First-principles data

formula & space group & case & method & remark & principal ¹⁷⁷Hf hyperfine value (smallest in size) [MHz] & principal ¹⁷⁷Hf hyperfine value (middle in size) [MHz] & principal ¹⁷⁷Hf hyperfine value (largest in size) [MHz] \\
\hline
ordered Hf0.5Zr0.5O2 & No. 7 & La_{Zr}, polar orthorhombic phase, Hf and Zr in alternate (001) planes, charge 0, spin 1/2, about C1 symmetry, nucleus: Hf with 7 O at 2.02 to 2.27 Å, 4.02 Å from the atom with the most spin & DFT-HSE06 & a lower, rearranged state exists; the isotropic part lacks core polarization & 11.0 & 11.3 & 25.9 \\
m-hafnium dioxide & - & H_{i}-N_{i} complex, charge +1, spin 1/2, about C1 symmetry, nucleus: Hf with 7 O at 2.03 to 2.30 Å and 1 N at 2.86 Å, 2.86 Å from the atom with the most spin & DFT-HSE06 & this charge is never the stable one; the isotropic part lacks core polarization & 12.4 & 12.9 & 17.1 \\